Q: What does MACE-MPA-0 (machine-learned potential) give for Cd4ZnO5 (R3m) (at p = 8 GPa)?
A: The volume is 14.9 Å³/atom.

Q: What does r2SCAN give for YMn2SnSi (I4mm) (uniaxial [110] strain of +2%, laterally clamped)?
A: The net moment is 0.00 μB/atom.

Q: What does HSE06 give for Fr3CuAg2As2 (C2/m)?
A: The density is 6.580 g/cm³, the mean distance to the nearest neighbour is 2.966 Å, the lattice constant a is 11.35 Å, the lattice constant b is 6.663 Å, the lattice constant c is 8.277 Å and the β of the conventional cell is 117.7 °.

Q: What does PBEsol give for PbMgSe2 (P4/mmm) (remark: without LO-TO splitting)?
A: The top optical phonon is 139 cm-1.